Computed values

| Crystal | Case | Functional | Remark | Result |
|---|---|---|---|---|
| Si (silicon) | Pd(Si), charge +1, spin 1/2, about C3v symmetry, nucleus: Si with 4 Si at 2.35 to 2.37 Å, 7.83 Å from the atom with the most spin, mean of 3 alike | HSE | - | net spin within the atom's Voronoi cell 0.012 electrons; Ns↑ − Ns↓ in the atom's PAW sphere 0.001 electrons; PAW-sphere p spin population of the atom 0.005 electrons |
| 4H-silicon carbide | P(C)–H(i), 4H polytype, charge +1, spin 1/2, on the hexagonal site of C, about Cs symmetry, nucleus: Si with 3 C at 1.85 to 1.86 Å, 1 H at 1.95 Å and 1 P at 2.16 Å, 1.95 Å from the atom with the most spin | DD-PBE0 on HSE06 geometries | this charge is never the stable one | net spin within the atom's Voronoi cell 0.047 electrons |